DFT results

PET-OMAD-S (machine-learned potential) predicts that SnWTeSe3 [C2/m] has a bulk modulus K of 27 GPa.
Measurements on bulk SnIn (phase not stated) find a band gap of 0 eV (a metal, no gap). DFT-PBE predicts that the (10-10) facet of SnIn [P63/mmc] (12.0 Å film) has a calculated bandgap energy of 0.00 eV.
DFT-PBE predicts that an isolated sheet of ordered Ta0.5Nb0.5Te0.25Se1.75 has a near-Fermi-level density of states (DOS, window half-width ≈ 0.4 eV) of 0.539 states/eV per atom.
AM05 gives a neutral Mg vacancy (6-fold site) in MgGeO3 [P1] (30-atom cell) a cell spin magnetic moment of 2.001 μ_B and a maximum local spin moment of 0.734 μ_B.
DFT-PBEsol gives the (11-20) surface of CdZnSSe [P3m1] (8.1 Å film) an average distance from each atom to its closest neighbor of 2.361 Å, a distance between the top and bottom atomic planes of the slab of 6.480 Å and a minimum atomic pair distance r_min of 2.242 Å.
DFT-PBE gives a neutral Sn vacancy in TiSn3S7Te [R3m] (24-atom cell, from the pure elements) (remark: doubtful: a reported test of magnetic order or of stability may not show what is said of it) an energy of formation of 2.01 eV.
HSE03 predicts that the (0 1 0) facet of ordered Sn0.5Ge0.5Te [Cm] (4.3 Å film) has a calculated bandgap energy of 0.76 eV.
SCAN predicts that a sheet of Pb2SO (remark: doubtful: it includes the strain energy of another functional's geometry) has a ΔE_mix vs. isostructural 2D PbO and 2D PbS of 313.6 meV/atom.
DFT-PBEsol predicts that MgKAs [P63mc] has a V/N of 32.4 Å3/atom.
DFT-PBE gives a thin film exposing the (010) face of ordered Ba0.5Sr0.5Mg (about 8 Å thick (on the ordered crystal's own axes), with Rb for the outermost Ba) an average distance from each atom to its closest neighbor of 3.323 Å, a thickness between the outermost atoms of 7.794 Å and a substituent–host nearest-neighbor distance in the film of 4.019 Å.
DFT (LDA) gives the (1 1 0) facet of NiCoGeSi [P4mm] (6.6 Å film) an average distance from each atom to its closest neighbor of 2.297 Å, a distance between the top and bottom atomic planes of the slab of 4.639 Å and a minimum atomic pair distance r_min of 2.188 Å.
PET-OMat-S+D3(BJ) (machine-learned potential) gives the (11-20) facet of ordered Mg0.2Cd0.4Zn0.4Te [R3m] (8.9 Å film) a surface energy of 0.38 J m⁻².